DFT results

Fe4ZrSi2(001) (#136), film thickness 9.2 Å; r2SCAN+rVV10; work function: 4.60 eV
MoTiSi4(100) (#12), film thickness 13.5 Å; PBEsol; work function: 4.57 eV
cinnabar-type HgTe, Mo_Hg defect, 1/12 substitution; PBEsol; largest local spin magnetic moment μ_spin: 1.523 μB
Ta2W2Mo (R-3m); PBEsol (remark: without LO-TO splitting); ω_max(Γ): 227 1/cm
CdAt2, 2D sheet; HSE12; E_vac − E_CBM: 3.50 eV
V2Se3 (#8), Mn_V defect (site 2 of 3), 1/12 substitution; r2SCAN; calculated largest spacing between adjacent energy levels near the Fermi level: 0.201 eV; calculated energy gap between occupied and unoccupied states: 0.000 eV
chalcopyrite AlAgTe2, W_Ag defect, 1/8 substitution; r2SCAN (remark: doubtful: a missing or small moment may come from starting with too little spin, or none); net μ_spin per cell: 1 μB; largest local spin magnetic moment μ_spin: 0.505 μB
BiNiSe, thin film exposing the (001) face, t ≈ 9 Å, outermost Bi atoms replaced with As; r2SCAN; work function: 4.80 eV
SnHf4S3Se7 (#156); r2SCAN+D3(BJ); a-axis length: 3.724 Å; c: 30.62 Å
Hg3BeS4 (#38); mBEEF; volume per atom: 22.8 Å3/atom
Pt2NiCoSe8 (#1); r2SCAN+rVV10; volume per atom: 19.3 Å3/atom
Bi2SnCd (#122); PET-OMAD-S (machine-learned potential); lowest zone-centre optic mode frequency (negative when imaginary): 12.04 1/cm
tetragonal perovskite NbKO3, Co_Nb defect, 25% Co doping; HSE06 (remark: doubtful); calculated largest spacing between adjacent energy levels near the Fermi level: 0.970 eV; calculated energy gap between occupied and unoccupied states: 0.970 eV
Ga6HfSc (#123), neutral V_Ga defect (next to 8 Ga, 2 Hf and 2 Sc), 32-atom host supercell; r2SCAN+SOC (remark: doubtful); density of states within about 0.4 eV of the Fermi energy: 0.303 states/eV per atom
Ga3In4N7 (#8), C_N defect (site 6 of 7), 1/21 substitution; LDA (remark: doubtful: it includes the strain energy of another functional's geometry); ΔE_sub: 3.66 eV
SnIn2Au4Sb(100) (#139), film thickness 14.0 Å; PBEsol (remark: doubtful); surface energy per unit area: 0.55 J/m2
RaPo3 (#127), As_Po defect (6-fold site), 1/24 substitution; HSE06 (remark: doubtful: it includes the strain energy of another functional's geometry); ΔE_sub: 1.17 eV
CaPtP (P63/mmc), (11-20) surface, 8.0 Å film; r2SCAN+SOC; density of states within about 0.2 eV of the Fermi energy: 0.647 states/eV per atom
ordered Sn1.5GeSi0.5N4 (#160), O_N defect (site 1 of 4), 1/32 substitution; HSE06 (remark: doubtful: it includes the strain energy of another functional's geometry); ΔE_sub: -1.49 eV
ordered Hf0.5Zr0.5As0.5P0.5(11-20) (#164), film thickness 7.4 Å; r2SCAN; density of states within about 0.2 eV of the Fermi energy: 0.550 states/eV per atom
V2CrS6 (C2/m); r2SCAN; magnetization M: 0.46 μB/atom
Cu3PdLa2Ge4 (#115); SOGGA; density of states within about 0.4 eV of the Fermi energy: 0.430 states/eV per atom
ordered ZrSnS1.5Se2.5 (#156), neutral V_Se defect (site 5 of 5), pure-element reservoirs, 36-atom supercell; r2SCAN+rVV10; E_form: 3.51 eV
AgPt5Si (#123), neutral V_Si defect, 28-atom host supercell; r2SCAN; density of states within about 0.4 eV of the Fermi energy: 0.719 states/eV per atom